DFT results

At the transition-state theory on HSE06-D3(BJ)//r2SCAN+rVV10 level, the reaction H* + H* → H2(g) (recombinative desorption) at two neighbouring top atoms (Ga-H and Ga-H) on H-covered GaN(0001), strained by +3.0% in its plane (fractional H surface coverage 0.75, slab supercell with 1.11 nm² surface area per side) (remark: r2SCAN+rVV10 missed its lab check on barriers) shows a log10 of the rate constant in s⁻¹ at 700 °C of 1.3, a log10 of the rate constant in s⁻¹ at 900 °C of 3.6 and a log10 of the rate constant in s⁻¹ at 1100 °C of 5.3.
According to rev-vdW-DF2//r2SCAN+rVV10, dicobalt hexacarbonyl tert-butylacetylene adsorbed on Si(100)-(2×1), with one Cl on each dimer atom (associative (non-dissociative) adsorption at 0.42 nm⁻²) (remark: not checked against measurements) has an energy of adsorption, negative when adsorption is favorable of -0.55 eV.
At the LAK on r2SCAN geometries level, an O atom (bonded to 2 In and 3 Zn; to 2 In and 2 Zn without the defect; 3.79 Å from the defect) at interstitial H (charge -1; as a hydroxyl; nearest metals Zn at 2.2 Å, Zn at 2.3 Å, In at 2.5 Å, In at 2.6 Å and In at 2.6 Å) in a-InZnO (In:Zn = 1:3) (remark: such values missed their lab check; a learned potential made the glass; it may ionize in a larger cell; metals trap two of the electrons, and in HSE06 such forms are almost never as stable as charge +1; includes a lasting rearrangement of the glass; the sign means little, as η is near 1) shows a ¹⁷O QCC (C_Q) of -1.17 MHz.
According to ωB97M-V//ωB97X-D3(BJ), Co(CO)₂(NO)⁻(g) → Co(CO)₂⁻(g) + NO(g) (remark: not checked against measurements; spin-contaminated; a ground state's spin is unsure) has a dissociation energy at 0 K of 2.38 eV.